Relaxed structures from a DFT study of Ru at the coincidence interface of Rh(111) with N-terminated WC-type TaN(0001)

They can include metastable forms and reference structures, such as a clean host or a free molecule. Learned potentials proposed many of the starting structures, and made any amorphous part.

A periodic cell (N52Rh95RuTa39), relaxed in r2SCAN with the first 42 atoms held:
187
Lattice="10.7495 0 0 -5.3747 9.3093 0 -5.3747 3.1031 22.7178" pbc="T T T"
Ta 5.364 3.093 19.242
Ta -2.479 3.802 19.221
Ta 3.282 5.258 19.212
Ta -4.564 5.951 19.209
Ta -1.654 6.655 19.212
Ta 1.223 7.398 19.221
Ta -6.622 8.13 19.209
Ta -3.706 8.823 19.209
Ta -0.821 9.541 19.242
Ta -8.687 10.27 19.242
Ta -5.771 10.991 19.212
Ta -2.888 11.704 19.221
Ta 0.41 4.532 19.253
N -2.947 5.473 20.343
N 2.905 6.968 20.343
N -4.964 7.635 20.312
N -4.101 10.463 20.343
N -0.821 3.292 20.441
N 2.099 4.085 20.441
N -5.826 4.811 20.35
N -0.047 6.218 20.441
N -2.087 8.3 20.35
N 0.832 9.041 20.45
N -6.979 9.793 20.35
N -1.27 11.221 20.45
N -9.081 11.952 20.45
Rh 0.444 7.637 22.11
Rh -7.671 12.317 22.11
Rh -2.291 12.259 22.11
Rh 1.814 5.198 22.228
Rh -6.22 5.251 22.236
Rh -3.533 5.37 22.234
Rh -0.868 5.414 22.228
Rh -7.641 7.527 22.234
Rh -2.272 7.739 22.236
Rh -9.038 9.901 22.182
Rh -6.401 9.914 22.236
Rh -3.719 10.006 22.234
Rh -0.965 10.03 22.182
Rh -10.265 12.283 22.182
Rh -5.089 12.293 22.228
Rh -4.964 7.635 22.28
Rh 0.446 1.426 1.691
Rh 3.119 1.443 1.675
Rh 5.786 1.426 1.691
Rh 8.494 1.414 1.685
Rh -0.92 3.742 1.705
Rh 7.132 3.729 1.675
Rh 1.76 3.772 1.705
Rh 4.444 3.779 1.685
Rh -2.295 6.052 1.691
Rh 0.393 6.077 1.705
Rh 3.083 6.112 1.691
Rh 5.771 6.071 1.657
Rh -3.603 8.401 1.656
Rh -0.953 8.399 1.684
Rh 1.731 8.42 1.673
Rh 4.441 8.428 1.657
Rh -0.936 0.643 3.865
Rh 1.759 0.644 3.872
Rh 7.126 0.648 3.866
Rh 4.445 0.656 3.867
Rh -2.283 2.973 3.877
Rh 0.415 2.971 3.886
Rh 3.108 2.975 3.878
Rh 5.79 2.973 3.861
Rh -3.626 5.307 3.874
Rh -0.939 5.308 3.886
Rh 1.762 5.313 3.885
Rh 4.452 5.306 3.867
Rh -4.961 7.632 3.859
Rh -2.274 7.641 3.859
Rh 0.412 7.642 3.876
Rh 3.103 7.638 3.867
Rh -4.955 9.189 6.05
Rh -0.933 2.204 6.064
Rh 1.767 2.2 6.072
Rh 4.446 2.197 6.09
Rh 7.124 2.205 6.089
Rh -2.278 4.519 6.068
Rh 0.413 4.531 6.065
Rh 3.095 4.527 6.061
Rh 5.778 4.53 6.082
Rh -3.628 6.843 6.063
Rh -0.929 6.855 6.064
Rh 1.754 6.866 6.072
Rh 4.445 6.858 6.063
Rh -2.265 9.178 6.072
Rh 0.415 9.188 6.091
Rh 3.099 9.196 6.071
Rh 0.375 1.418 8.241
Rh -2.275 6.117 8.24
Rh 3.145 6.052 8.245
Ru 5.792 6.084 8.244
Rh -3.633 8.395 8.237
Rh 4.448 8.392 8.237
Rh 3.088 1.41 8.28
Rh 5.787 1.43 8.267
Rh 8.446 1.443 8.275
Rh 1.75 3.714 8.253
Rh 4.453 3.735 8.273
Rh -0.961 3.782 8.252
Rh 7.115 3.791 8.28
Rh 0.454 6.093 8.253
Rh -0.906 8.424 8.276
Rh 1.778 8.407 8.279
Rh 0.287 2.978 10.406
Rh 1.819 5.198 10.402
Rh 4.5 5.254 10.412
Rh -3.558 5.371 10.413
Rh -0.867 5.412 10.403
Rh -4.962 7.639 10.379
Rh 3.141 7.553 10.436
Rh -2.258 7.707 10.425
Rh -6.38 9.936 10.416
Rh -3.713 9.967 10.426
Rh 3.021 2.916 10.542
Rh 5.828 2.978 10.494
Rh -2.292 3.077 10.541
Rh 0.507 7.593 10.544
Rh 1.737 9.922 10.486
Rh -0.955 9.995 10.488
N 4.121 1.914 12.196
N 7.037 2.629 12.197
N -0.826 3.28 12.217
N 2.113 4.089 12.218
N -0.057 6.228 12.218
N 0.822 9.055 12.195
N 4.936 4.828 12.301
N -2.958 5.483 12.316
N 2.91 6.966 12.315
N -4.964 7.626 12.349
N -2.101 8.307 12.302
N -6.977 9.781 12.3
N -4.102 10.459 12.312
Ta 2.49 2.4 13.429
Ta 5.366 3.099 13.412
Ta -2.478 3.8 13.427
Ta 0.409 4.533 13.392
Ta 3.279 5.258 13.443
Ta -1.654 6.655 13.441
Ta 1.218 7.401 13.43
Ta -3.707 8.826 13.45
Ta -0.824 9.544 13.413
Ta 2.063 10.268 13.412
Ta -5.77 10.993 13.441
Ta -4.564 5.949 13.459
Ta -6.626 8.133 13.45
N -3.724 2.615 14.902
N -0.821 3.339 14.912
N 2.058 4.063 14.913
N 4.952 4.761 14.929
N -2.898 5.466 14.934
N -0.009 6.196 14.912
N 2.871 6.932 14.933
N -4.966 7.636 14.943
N -2.061 8.352 14.927
N 0.816 9.073 14.903
N -7.038 9.793 14.927
N -4.119 10.511 14.932
N -1.237 11.221 14.903
Ta 2.482 2.389 16.327
Ta 5.371 3.098 16.328
Ta -2.482 3.81 16.327
Ta 0.41 4.532 16.326
Ta 3.297 5.252 16.328
Ta -4.554 5.957 16.33
Ta -1.656 6.673 16.327
Ta 1.23 7.399 16.327
Ta -6.624 8.119 16.329
Ta -3.717 8.831 16.329
Ta -0.828 9.547 16.327
Ta 2.061 10.263 16.327
Ta -5.786 10.982 16.327
N -0.82 3.338 17.74
N 2.059 4.064 17.74
N 4.95 4.763 17.729
N -2.9 5.466 17.723
N -0.008 6.194 17.741
N 2.874 6.932 17.722
N -4.964 7.636 17.716
N -2.06 8.349 17.729
N -7.035 9.794 17.729
N -4.118 10.508 17.722
N -3.724 2.615 17.751
N 0.817 9.071 17.751
N -1.237 11.22 17.751

A periodic cell (N52Rh95RuTa39), relaxed in r2SCAN with the first 42 atoms held:
187
Lattice="10.7495 0 0 -5.3747 9.3093 0 -5.3747 3.1031 22.7178" pbc="T T T"
Ta 5.364 3.093 19.242
Ta -2.479 3.802 19.221
Ta 3.282 5.258 19.212
Ta -4.564 5.951 19.209
Ta -1.654 6.655 19.212
Ta 1.223 7.398 19.221
Ta -6.622 8.13 19.209
Ta -3.706 8.823 19.209
Ta -0.821 9.541 19.242
Ta -8.687 10.27 19.242
Ta -5.771 10.991 19.212
Ta -2.888 11.704 19.221
Ta 0.41 4.532 19.253
N -2.947 5.473 20.343
N 2.905 6.968 20.343
N -4.964 7.635 20.312
N -4.101 10.463 20.343
N -0.821 3.292 20.441
N 2.099 4.085 20.441
N -5.826 4.811 20.35
N -0.047 6.218 20.441
N -2.087 8.3 20.35
N 0.832 9.041 20.45
N -6.979 9.793 20.35
N -1.27 11.221 20.45
N -9.081 11.952 20.45
Rh 0.444 7.637 22.11
Rh -7.671 12.317 22.11
Rh -2.291 12.259 22.11
Rh 1.814 5.198 22.228
Rh -6.22 5.251 22.236
Rh -3.533 5.37 22.234
Rh -0.868 5.414 22.228
Rh -7.641 7.527 22.234
Rh -2.272 7.739 22.236
Rh -9.038 9.901 22.182
Rh -6.401 9.914 22.236
Rh -3.719 10.006 22.234
Rh -0.965 10.03 22.182
Rh -10.265 12.283 22.182
Rh -5.089 12.293 22.228
Rh -4.964 7.635 22.28
Rh 0.446 1.428 1.692
Rh 3.12 1.442 1.672
Rh 5.787 1.43 1.693
Rh 8.493 1.416 1.686
Rh -0.92 3.743 1.705
Rh 7.132 3.731 1.675
Rh 1.761 3.774 1.704
Rh 4.444 3.781 1.685
Rh -2.294 6.053 1.692
Rh 0.394 6.079 1.704
Rh 3.082 6.114 1.692
Rh 5.77 6.072 1.656
Rh -3.601 8.403 1.655
Rh -0.954 8.4 1.684
Rh 1.732 8.421 1.675
Rh 4.439 8.43 1.656
Rh -4.957 7.638 3.849
Rh -0.935 0.646 3.865
Rh 1.759 0.648 3.871
Rh 4.445 0.658 3.866
Rh 7.126 0.651 3.868
Rh -2.281 2.976 3.877
Rh 0.416 2.974 3.886
Rh 3.107 2.974 3.87
Rh 5.789 2.979 3.867
Rh -3.625 5.312 3.872
Rh -0.937 5.311 3.886
Rh 1.762 5.314 3.887
Rh 4.451 5.308 3.867
Rh -2.275 7.644 3.864
Rh 0.412 7.644 3.873
Rh 3.106 7.639 3.874
Rh -0.93 2.208 6.065
Rh 1.767 2.207 6.071
Rh 4.445 2.203 6.089
Rh 7.125 2.206 6.091
Rh -2.28 4.527 6.073
Rh 0.41 4.531 6.061
Rh 3.098 4.541 6.073
Rh 5.782 4.526 6.067
Rh -3.621 6.854 6.052
Rh -0.925 6.859 6.065
Rh 1.761 6.864 6.082
Rh 4.431 6.863 6.061
Rh -4.956 9.189 6.054
Rh -2.264 9.184 6.072
Rh 0.416 9.191 6.09
Rh 3.099 9.202 6.069
Rh 0.374 1.426 8.242
Rh -2.261 6.125 8.242
Rh 5.776 6.085 8.233
Rh -3.622 8.417 8.235
Rh 4.431 8.394 8.236
Rh 3.088 1.421 8.28
Rh 5.788 1.432 8.265
Rh 8.447 1.446 8.276
Rh 1.756 3.734 8.252
Rh 4.437 3.744 8.273
Rh -0.96 3.788 8.253
Rh 7.123 3.778 8.277
Rh 0.471 6.097 8.259
Ru 3.121 6.054 8.253
Rh -0.9 8.43 8.276
Rh 1.784 8.399 8.28
Rh 0.288 2.988 10.405
Rh 1.818 5.208 10.399
Rh 4.516 5.256 10.403
Rh -3.565 5.388 10.425
Rh -0.868 5.422 10.405
Rh 3.14 7.549 10.422
Rh -4.961 7.639 10.386
Rh -2.26 7.716 10.416
Rh -6.38 9.94 10.417
Rh -3.715 9.974 10.427
Rh 5.826 2.986 10.484
Rh -2.292 3.082 10.548
Rh 1.738 9.93 10.483
Rh -0.953 10.002 10.485
Rh 3.02 2.919 10.557
Rh 0.505 7.607 10.552
N 4.12 1.915 12.196
N 7.038 2.627 12.195
N -0.826 3.278 12.217
N 2.116 4.086 12.22
N -0.057 6.226 12.218
N 0.82 9.052 12.194
N 4.927 4.821 12.306
N -2.951 5.479 12.313
N 2.912 6.964 12.311
N -2.103 8.304 12.302
N -6.976 9.775 12.301
N -4.104 10.456 12.314
N -4.965 7.635 12.35
Ta 2.489 2.398 13.431
Ta 5.366 3.097 13.412
Ta -2.478 3.797 13.429
Ta 0.411 4.531 13.392
Ta 3.279 5.258 13.446
Ta -1.653 6.654 13.442
Ta 1.218 7.4 13.43
Ta -0.825 9.542 13.412
Ta 2.064 10.266 13.412
Ta -5.772 10.992 13.442
Ta -4.565 5.946 13.45
Ta -6.627 8.131 13.454
Ta -3.705 8.826 13.452
N -3.724 2.614 14.902
N -0.821 3.338 14.912
N 2.058 4.062 14.915
N 4.952 4.761 14.929
N -2.899 5.464 14.932
N -0.009 6.194 14.912
N 2.871 6.931 14.934
N -4.965 7.635 14.943
N -2.059 8.351 14.927
N 0.816 9.072 14.902
N -7.039 9.793 14.928
N -4.119 10.51 14.933
N -1.236 11.22 14.903
Ta 2.482 2.388 16.327
Ta 5.372 3.097 16.328
Ta -2.483 3.809 16.327
Ta 0.41 4.531 16.326
Ta 3.297 5.251 16.328
Ta -4.554 5.957 16.329
Ta -1.656 6.672 16.327
Ta 1.23 7.398 16.327
Ta -6.624 8.118 16.329
Ta -3.717 8.829 16.329
Ta -0.828 9.546 16.327
Ta 2.061 10.262 16.327
Ta -5.786 10.981 16.327
N -0.82 3.338 17.74
N 2.059 4.063 17.741
N 4.951 4.763 17.729
N -2.9 5.466 17.722
N -0.008 6.194 17.741
N 2.874 6.931 17.723
N -4.964 7.635 17.716
N -2.06 8.348 17.729
N -7.035 9.793 17.729
N -4.118 10.507 17.723
N -3.724 2.614 17.751
N 0.817 9.07 17.751
N -1.237 11.22 17.751

A slab (N52Rh95RuTa39), relaxed in r2SCAN with the first 42 atoms held:
187
Lattice="10.7495 0 0 -5.3747 9.3093 0 0 0 33.78" pbc="T T F"
Ta 4.554 0.231 13.391
Ta 7.436 0.96 13.391
Ta -0.397 1.681 13.361
Ta 2.486 2.393 13.37
Ta 5.363 3.092 13.391
Ta 8.27 3.801 13.37
Ta 0.41 4.53 13.402
Ta 3.281 5.257 13.361
Ta 6.184 5.95 13.358
Ta -1.655 6.654 13.361
Ta 1.222 7.397 13.37
Ta 4.126 8.129 13.358
Ta -3.707 8.822 13.358
N 9.144 0.483 14.499
N 1.273 1.152 14.492
N 4.922 4.809 14.499
N -2.947 5.472 14.492
N 2.904 6.967 14.492
N 5.784 7.633 14.461
N -2.088 8.299 14.499
N 4.104 1.91 14.599
N 7.043 2.641 14.599
N -0.821 3.291 14.59
N 2.099 4.084 14.59
N -0.048 6.216 14.59
N 0.832 9.04 14.599
Rh 7.085 0.591 16.331
Rh 4.41 0.719 16.331
Rh 3.083 2.949 16.259
Rh 5.859 2.972 16.331
Rh 8.452 3.007 16.259
Rh 0.443 7.636 16.259
Rh 9.723 0.604 16.385
Rh 1.655 0.696 16.383
Rh 0.285 2.982 16.377
Rh 1.813 5.197 16.377
Rh 4.528 5.25 16.385
Rh -0.869 5.412 16.377
Rh 7.215 5.369 16.383
Rh 3.107 7.526 16.383
Rh 5.784 7.633 16.429
Rh -2.273 7.738 16.385
N 9.09 0.481 6.506
N 1.235 1.196 6.505
N 4.129 1.912 6.512
N 7.023 2.629 6.512
N -0.832 3.346 6.511
N 2.061 4.06 6.511
N 4.956 4.776 6.507
N -2.9 5.493 6.505
N -0.004 6.209 6.511
N 2.889 6.926 6.505
N 5.783 7.641 6.499
N -2.072 8.357 6.507
N 0.822 9.074 6.512
Ta 4.544 0.234 7.523
Ta 7.437 0.954 7.522
Ta -0.419 1.67 7.517
Ta 2.474 2.383 7.52
Ta 5.368 3.099 7.523
Ta 8.264 3.819 7.52
Ta 0.408 4.532 7.526
Ta 3.301 5.247 7.517
Ta 6.196 5.965 7.511
Ta -1.657 6.68 7.517
Ta 1.237 7.396 7.52
Ta 4.129 8.114 7.511
Ta -3.725 8.829 7.511
N 9.09 0.477 9.094
N 1.241 1.191 9.093
N 4.134 1.903 9.101
N 7.023 2.618 9.101
N -0.828 3.338 9.1
N 2.061 4.053 9.1
N 4.954 4.764 9.094
N -2.897 5.48 9.093
N -0.003 6.197 9.1
N 2.886 6.918 9.093
N 5.785 7.633 9.087
N -2.065 8.348 9.094
N 0.822 9.067 9.101
Ta 4.545 0.234 10.485
Ta 7.437 0.95 10.485
Ta -0.413 1.668 10.476
Ta 2.48 2.384 10.48
Ta 5.371 3.097 10.485
Ta 8.266 3.811 10.48
Ta 0.41 4.53 10.49
Ta 3.3 5.248 10.476
Ta 6.196 5.959 10.468
Ta -1.657 6.674 10.476
Ta 1.233 7.396 10.48
Ta 4.129 8.114 10.468
Ta -3.72 8.827 10.468
N 9.09 0.48 11.883
N 1.254 1.194 11.875
N 4.136 1.909 11.909
N 7.026 2.614 11.909
N -0.822 3.335 11.899
N 2.061 4.061 11.899
N 4.952 4.764 11.883
N -2.901 5.467 11.876
N -0.01 6.194 11.899
N 2.876 6.93 11.876
N 5.784 7.633 11.864
N -2.064 8.347 11.883
N 0.817 9.068 11.91
Rh 1.729 2.212 18.543
Rh 4.438 2.218 18.527
Rh 7.143 2.2 18.527
Rh -2.257 4.55 18.543
Rh 1.76 6.833 18.543
Rh 0.4 9.176 18.527
Rh -0.958 2.199 18.552
Rh 0.411 4.531 18.565
Rh 3.115 4.513 18.553
Rh 5.816 4.529 18.559
Rh 4.454 6.845 18.57
Rh -3.615 6.877 18.571
Rh -0.926 6.883 18.553
Rh -4.983 9.182 18.571
Rh -2.29 9.215 18.559
Rh 3.08 9.161 18.558
Rh 0.405 1.429 20.735
Rh 3.099 1.429 20.74
Rh 5.786 1.429 20.732
Rh 8.468 1.436 20.734
Rh 4.439 3.749 20.734
Rh -0.936 3.762 20.738
Rh 1.751 3.751 20.738
Rh 7.128 3.755 20.74
Rh -2.273 6.089 20.734
Rh 0.418 6.083 20.737
Rh 3.102 6.079 20.734
Rh -0.925 8.413 20.734
Rh 1.755 8.413 20.74
Rh 5.789 6.079 20.756
Rh -3.616 8.416 20.757
Rh 4.436 8.412 20.756
Rh 1.754 0.661 22.949
Rh 4.44 0.656 22.945
Rh 7.131 0.652 22.945
Rh 9.821 0.657 22.947
Rh 3.103 2.984 22.942
Rh 5.789 2.984 22.945
Rh 8.474 2.979 22.942
Rh 4.44 5.311 22.947
Rh 7.137 5.309 22.948
Rh -2.274 7.633 22.947
Rh 0.409 7.639 22.942
Rh 3.096 7.632 22.948
Rh 0.413 2.995 22.96
Rh -0.921 5.302 22.96
Rh 1.745 5.304 22.959
Rh 5.788 7.637 22.952
Rh -0.925 2.221 25.123
Rh 1.748 2.224 25.123
Rh 4.44 2.21 25.122
Rh 7.132 2.206 25.122
Rh -2.26 4.53 25.123
Rh 3.082 4.535 25.123
Rh 5.786 4.534 25.122
Rh -0.925 6.847 25.122
Rh 1.743 6.848 25.123
Rh -3.616 6.858 25.127
Rh 4.437 6.86 25.127
Rh -4.963 9.195 25.128
Rh -2.277 9.189 25.122
Rh 0.409 9.187 25.122
Rh 3.098 9.189 25.122
Ru 0.411 4.534 25.153
Rh 0.414 1.431 27.284
Rh 3.102 1.431 27.273
Rh 5.789 1.431 27.272
Rh 8.475 1.431 27.273
Rh -0.92 3.766 27.277
Rh 1.747 3.764 27.277
Rh 4.446 3.757 27.272
Rh 7.132 3.758 27.273
Rh -2.273 6.087 27.284
Rh 0.415 6.074 27.276
Rh 3.102 6.086 27.283
Rh 5.789 6.084 27.274
Rh -3.614 8.414 27.274
Rh -0.929 8.415 27.272
Rh 1.758 8.413 27.273
Rh 4.444 8.414 27.274

A slab (N52Rh95RuTa39), relaxed in r2SCAN with the first 42 atoms held:
187
Lattice="10.7495 0 0 -5.3747 9.3093 0 0 0 33.78" pbc="T T F"
Ta 4.554 0.231 13.391
Ta 7.436 0.96 13.391
Ta -0.397 1.681 13.361
Ta 2.486 2.393 13.37
Ta 5.363 3.092 13.391
Ta 8.27 3.801 13.37
Ta 0.41 4.53 13.402
Ta 3.281 5.257 13.361
Ta 6.184 5.95 13.358
Ta -1.655 6.654 13.361
Ta 1.222 7.397 13.37
Ta 4.126 8.129 13.358
Ta -3.707 8.822 13.358
N 9.144 0.483 14.499
N 1.273 1.152 14.492
N 4.922 4.809 14.499
N -2.947 5.472 14.492
N 2.904 6.967 14.492
N 5.784 7.633 14.461
N -2.088 8.299 14.499
N 4.104 1.91 14.599
N 7.043 2.641 14.599
N -0.821 3.291 14.59
N 2.099 4.084 14.59
N -0.048 6.216 14.59
N 0.832 9.04 14.599
Rh 7.085 0.591 16.331
Rh 4.41 0.719 16.331
Rh 3.083 2.949 16.259
Rh 5.859 2.972 16.331
Rh 8.452 3.007 16.259
Rh 0.443 7.636 16.259
Rh 9.723 0.604 16.385
Rh 1.655 0.696 16.383
Rh 0.285 2.982 16.377
Rh 1.813 5.197 16.377
Rh 4.528 5.25 16.385
Rh -0.869 5.412 16.377
Rh 7.215 5.369 16.383
Rh 3.107 7.526 16.383
Rh 5.784 7.633 16.429
Rh -2.273 7.738 16.385
N 9.09 0.481 6.506
N 1.234 1.196 6.505
N 4.129 1.912 6.512
N 7.023 2.629 6.512
N -0.833 3.346 6.511
N 2.061 4.06 6.511
N 4.956 4.776 6.507
N -2.9 5.493 6.505
N -0.005 6.209 6.511
N 2.889 6.926 6.505
N 5.783 7.641 6.499
N -2.072 8.357 6.507
N 0.822 9.074 6.512
Ta 4.544 0.234 7.523
Ta 7.437 0.954 7.522
Ta -0.419 1.67 7.517
Ta 2.474 2.383 7.52
Ta 5.368 3.099 7.523
Ta 8.264 3.819 7.52
Ta 0.408 4.532 7.526
Ta 3.301 5.247 7.517
Ta 6.196 5.965 7.511
Ta -1.657 6.68 7.517
Ta 1.237 7.396 7.52
Ta 4.129 8.114 7.511
Ta -3.725 8.829 7.511
N 9.09 0.477 9.094
N 1.241 1.191 9.093
N 4.134 1.903 9.101
N 7.023 2.618 9.101
N -0.828 3.338 9.1
N 2.061 4.053 9.1
N 4.954 4.764 9.094
N -2.897 5.48 9.093
N -0.003 6.197 9.1
N 2.886 6.918 9.093
N 5.785 7.633 9.087
N -2.065 8.348 9.094
N 0.822 9.067 9.101
Ta 4.545 0.234 10.485
Ta 7.437 0.95 10.485
Ta -0.413 1.668 10.476
Ta 2.48 2.384 10.48
Ta 5.371 3.097 10.485
Ta 8.266 3.811 10.48
Ta 0.41 4.53 10.49
Ta 3.3 5.248 10.476
Ta 6.196 5.959 10.469
Ta -1.657 6.674 10.476
Ta 1.233 7.396 10.48
Ta 4.129 8.114 10.468
Ta -3.721 8.827 10.468
N 9.09 0.48 11.883
N 1.254 1.194 11.875
N 4.136 1.909 11.909
N 7.026 2.614 11.909
N -0.822 3.335 11.899
N 2.061 4.061 11.899
N 4.952 4.764 11.883
N -2.901 5.467 11.876
N -0.01 6.194 11.899
N 2.876 6.93 11.876
N 5.784 7.633 11.864
N -2.064 8.347 11.883
N 0.817 9.068 11.909
Rh 1.729 2.211 18.543
Rh 4.437 2.218 18.526
Rh 7.142 2.199 18.529
Rh -2.257 4.55 18.543
Rh 1.76 6.832 18.543
Rh 0.399 9.175 18.526
Rh -0.958 2.197 18.551
Rh 0.41 4.53 18.564
Rh 3.116 4.512 18.553
Rh 5.816 4.529 18.557
Rh 4.453 6.843 18.572
Rh -3.614 6.876 18.572
Rh -0.926 6.883 18.553
Rh -4.983 9.183 18.572
Rh -2.29 9.214 18.559
Rh 3.081 9.159 18.557
Rh 0.406 1.431 20.743
Rh 3.101 1.427 20.741
Rh 5.787 1.429 20.728
Rh 8.465 1.435 20.729
Rh 1.752 3.749 20.735
Rh 4.44 3.747 20.733
Rh -0.937 3.761 20.735
Rh 7.127 3.751 20.736
Rh -2.271 6.086 20.743
Rh 0.418 6.083 20.735
Rh 3.098 6.077 20.742
Rh -0.925 8.413 20.735
Rh 1.754 8.413 20.74
Rh 5.788 6.078 20.754
Rh -3.617 8.415 20.754
Rh 4.436 8.411 20.754
Rh 1.755 0.656 22.949
Rh 4.444 0.656 22.937
Rh 7.129 0.652 22.942
Rh 9.816 0.655 22.939
Rh 3.101 2.982 22.946
Rh 5.79 2.98 22.942
Rh 8.476 2.978 22.943
Rh 4.444 5.309 22.946
Rh 7.134 5.304 22.941
Rh -2.276 7.634 22.947
Rh 0.408 7.635 22.946
Rh 3.098 7.634 22.948
Rh 0.413 2.981 22.952
Rh -0.932 5.306 22.952
Rh 1.754 5.307 22.952
Rh 5.787 7.635 22.951
Rh -0.934 2.203 25.126
Rh 1.757 2.212 25.127
Rh 4.443 2.205 25.124
Rh 7.129 2.203 25.13
Rh -2.278 4.529 25.125
Rh 0.409 4.531 25.132
Rh 3.1 4.532 25.129
Rh 5.786 4.531 25.123
Rh -3.62 6.862 25.139
Rh -0.93 6.857 25.126
Rh 1.752 6.863 25.129
Rh 4.435 6.856 25.126
Rh -4.96 9.187 25.14
Rh -2.279 9.187 25.138
Rh 0.408 9.188 25.123
Rh 3.096 9.189 25.124
Ru -3.618 8.41 27.211
Rh 0.424 1.414 27.285
Rh 3.091 1.415 27.285
Rh 5.784 1.427 27.278
Rh 8.48 1.427 27.278
Rh -0.93 3.758 27.283
Rh 1.756 3.754 27.282
Rh 4.445 3.756 27.28
Rh 7.133 3.762 27.279
Rh -2.282 6.1 27.285
Rh 0.412 6.084 27.282
Rh 3.103 6.085 27.28
Rh 5.796 6.101 27.283
Rh -0.947 8.41 27.283
Rh 1.757 8.41 27.281
Rh 4.462 8.409 27.283
